Simulation summary

* Al₃Sc (Pm3̄m), interstitial Ar (Arᵢ) diffusion, at rest Ar takes a site of Al and pushes that atom out, at the highest saddle for diffusion in three dimensions, Ar next to 3 Al and 2 Sc, host Al displaced off the lattice sites: r2SCAN meta-GGA energy ħω of the lower of the two Ar modes transverse to the diffusion path (frozen lattice) 33 meV, energy ħω of the higher of the two Ar modes transverse to the diffusion path (frozen lattice) 37 meV
* RuAl (Pm3̄m), V_Ru–Ar complex, Ar next to 8 Al and 6 Ru: r2SCAN meta-GGA lowest of the three local vibrational mode energies of Ar (host atoms fixed) 20 meV, energy quantum of the second-highest of the three localised argon vibrations with the host held fixed 20 meV, highest vibrational mode energy ħω of Ar (host atoms fixed) 20 meV
* TiN (Fm3̄m), interstitial Ar (Arᵢ) diffusion, at rest Ar takes a site of N and pushes that atom out, at the highest saddle for diffusion in three dimensions, Ar next to 4 N and 4 Ti, host N displaced off the lattice sites: r2SCAN meta-GGA energy ħω of the lower of the two Ar modes transverse to the diffusion path (frozen lattice) 55 meV, energy ħω of the higher of the two Ar modes transverse to the diffusion path (frozen lattice) 55 meV